Computed values

Within r2SCAN-L, Ta substituting for W in WCrCo2 in P4/mmm (1 in 8) (remark: doubtful: it includes the strain energy of another functional's geometry) is found to have a ΔE_sub of -0.34 eV.